Computed values

Ta4BS5 (C2/m) was studied in DFT (r2SCAN), where its tantalum 5d occupation number per atom equals 3.8, its boron 2p occupation number per atom equals 2.6, its centre of gravity of the occupied B 2p states with respect to the Fermi energy equals -4.09 eV, its sulfur 3p occupation number per atom equals 4.5 and its centre of gravity of the occupied S 3p states with respect to the Fermi energy equals -4.19 eV.
Within DFT (r2SCAN), PdPt2Se4 (Fd-3m, no. 227) (remark: metallic, and in good metals electrons carry most of the heat) is found to have a Pugh ratio (K/G) of 3.57, a longitudinal wave speed cL of 3.96 km s⁻¹, a vt of 1.79 km s⁻¹, an average speed of sound of 2.02 km s⁻¹, a Debye temperature θD of 218 K and a minimum lattice contribution to the thermal conductivity of 0.55 W/m·K.
BaTe3O7 (P21/c, no. 14) was studied in r²SCAN shifted to the HSE06 gap, where its lowest photon energy with direct absorption coefficient α_dir ≥ 1 μm⁻¹ equals 4.45 eV, its calculated offset of the absorption onset above the band gap equals 0.03 eV, its lowest photon energy with direct absorption coefficient α_dir ≥ 10 μm⁻¹ equals 4.80 eV, its 589 nm absorption coefficient due to k-conserving transitions equals 0.00 per μm and its ideal solar cell efficiency η (thickness L = 0.5 μm, direct absorption) equals 0.0 %.
Within DFT (r2SCAN), Ba2Rh3PdSb4 (P-4m2, no. 115) is found to have a formation energy of -0.8 eV atom⁻¹.
Within r²SCAN+rVV10, the 121Sb Mössbauer spectrum of La4Sb2N (I4/mmm) is found to have a Sb isomer shift δ (vs. InSb) of 1.47 mm/s, an e²qQ for Sb of 2.35 mm/s, an electric field gradient (EFG) Vzz at antimony nuclei of -5.36 ×10²¹ V/m² and a ηQ(Sb) of 0.00.
Ag5ZnAl2 (Pbam) was studied in DFT (r2SCAN), where its interband part of Im ε(ω) at a photon energy of 0.5 eV equals 35, its interband part of Im ε(ω) at a photon energy of 0.75 eV equals 22, its interband part of Im ε(ω) at a photon energy of 1 eV equals 15, its interband part of Im ε(ω) at a photon energy of 1.25 eV equals 20, its interband part of Im ε(ω) at a photon energy of 1.5 eV equals 24 and its interband part of Im ε(ω) at a photon energy of 2 eV equals 24.
Ag2Pt3O8 (C2/m, no. 12) was studied in DFT (r2SCAN), where its saturation magnetization equals 0.14 T and its spin polarization ratio at the Fermi level equals -41 %.
Within hybrid DFT (HSE06), Ca2AgCoN2 (Pmmm, no. 47) is found to have a calculated energy gap of 1.1 eV.
Within DFT (r2SCAN), LaCoSi2 (Cmcm, no. 63) is found to have an average volume per atom of 18 A^3/atom.
K3Y(AsO4)2 (P-3m1, no. 164) was studied in DFT (r2SCAN), where its electron effective mass equals 0.49 m₀.
Within DFT (r2SCAN), PtCu2Au3 (C2/m, no. 12) is found to have a plasma frequency of 5.69 eV, an rms electron group velocity at EF of 7.79 ×10⁵ m/s, a resistivity–mean free path product (ρλ) of 12.8 ×10⁻¹⁶ Ω m², a minimum unscreened plasma frequency of 5.49 eV, a maximum plasma frequency of 5.94 eV and a ρ0λ along the best axis of 11.4 ×10⁻¹⁶ Ω m².
Within DFT (r2SCAN), YRuSi3 (I4mm, no. 107) is found to have a ratio of absorption cross-section to particle volume for a small sphere suspended in water at wavelengths of 400 to 700 nm of 13 μm²/μm³ and a ratio of absorption cross-section to particle volume for a small sphere suspended in water at wavelengths of 700 to 1350 nm of 4.5 μm²/μm³.